{"compound": "MnRe2O8", "space_group": "P-3m1", "method": "PBEsol+SOC", "remark": "not the ground state", "net magnetic moment μ [μB/atom]": 0.45}
{"compound": "CdNi2Br6", "space_group": "P-31m", "method": "r²SCAN+rVV10", "net magnetic moment μ [μB/atom]": 0.44}
{"compound": "tetragonal ScU3Cu8Si8", "space_group": "#107", "method": "DFT-HSE06", "net magnetic moment μ [μB/atom]": 0.31}
{"compound": "tetragonal Ti3Co5Al2", "space_group": "#123", "system": "biaxially strained by +1.2% in the (001) plane", "method": "rMS-RPBEl", "remark": "doubtful", "net magnetic moment μ [μB/atom]": 0.32}
{"compound": "trigonal V4SeTe7", "space_group": "#156", "system": "at the lattice parameters of Mo4SeTe7", "method": "vdW-DF2", "net magnetic moment μ [μB/atom]": 0.34}
{"compound": "orthorhombic IrAlO4", "space_group": "#47", "system": "Pmmm-type order, 50% pairs of dissimilar atoms", "method": "DFT-PBEsol", "net magnetic moment μ [μB/atom]": 0.01}
{"compound": "C14H24N2NiO15P4", "space_group": "C2/c", "system": "-1% biaxial strain in the (001) plane", "method": "DFT (LDA)", "net magnetic moment μ [μB/atom]": 0.03}
{"compound": "tetragonal EuNiSn3", "space_group": "#107", "system": "biaxially strained by -1.6% in the (001) plane", "method": "DFT-PBEsol", "net magnetic moment μ [μB/atom]": 1.37}
{"compound": "hexagonal LiGdSn", "space_group": "#186", "method": "PBE+U", "net magnetic moment μ [μB/atom]": 1.18}
{"compound": "rhombohedral RuCo2AgCu4", "space_group": "#166", "method": "DFT-PBEsol", "net magnetic moment μ [μB/atom]": 0.53}
{"compound": "orthorhombic NdS3", "space_group": "#63", "method": "HSE06+D3(BJ)", "net magnetic moment μ [μB/atom]": 0.67}
{"compound": "RhSeSO8", "space_group": "Cm", "method": "vdW-DF-C09", "net magnetic moment μ [μB/atom]": 0.09}
{"compound": "tetragonal UCu2Ge2", "space_group": "#129", "method": "DFT-PBEsol", "net magnetic moment μ [μB/atom]": 0.45, "observed": "UCu2Ge2 (I4/mmm): saturation moment per atom 0.176 μB"}
{"compound": "defect chalcopyrite manganese gallium selenide", "method": "DFT-PBEsol", "net magnetic moment μ [μB/atom]": 0.71}
{"compound": "B20 chromium monogermanide", "system": "uniaxial [111] strain of -0.75%", "method": "DFT-PBEsol", "net magnetic moment μ [μB/atom]": 0.36}
{"compound": "monoclinic MnV2S2Se2", "space_group": "#12", "system": "120° spin-spiral state", "method": "DFT (LDA)", "net magnetic moment μ [μB/atom]": 0.00}